C diffusion into the stepped Ir(211) surface, carbon coverage 1.4 nm⁻², from the most favorable site on the surface to the most favorable one at most 2.15 Å beneath it
functional: RPBE + harmonic transition-state theory on rescaled rev-vdW-DF2 geometries and vibrations
common logarithm of the first-order rate constant (s⁻¹) at 200 °C: 0.4
common logarithm of the first-order rate constant (s⁻¹) at 300 °C: 2.6
common logarithm of the first-order rate constant (s⁻¹) at 400 °C: 4.2